compound & space group & system & method & result \\
\hline
monoclinic K₈CoCuP₄ & P2/m & - & MACE-MPA-0 (machine-learned potential) & arithmetic mean of the Voigt and Reuss shear moduli 8.23 GPa; Young's modulus (Voigt–Reuss–Hill average) 21.20 GPa; frequency of the highest optical mode at Γ in the computed cell 427.8 cm-1; ΔE_mix vs. R3̄m K₄CuP₂ and R3̄m K₄CoP₂ 4.551 meV per atom; νH 0.288; polycrystalline longitudinal sound velocity 3.752 km/s \\
trigonal Ti₅MoC₄Si₂ & P3m1 & neutral Ti-on-Mo antisite, 48-atom cell & HSE03 & DOS near EF (about ±0.4 eV) 0.270 states/eV per atom \\
tetragonal U₂Ir₂Sn & P4/mbm & - & DFT-r2SCAN & DOS near EF (about ±0.4 eV) 1.266 states/eV per atom; spin polarization near the Fermi level 50.18 %; maximum atom-resolved spin moment 1.767 Bohr magnetons \\
tetragonal Sr₂Ir₃PtGa₄ & P4̄m2 & Al-on-Ga substitution (site 1 of 3), 1 in 16 & DFT-HSE06 & substitution energy E_sub -0.40 eV \\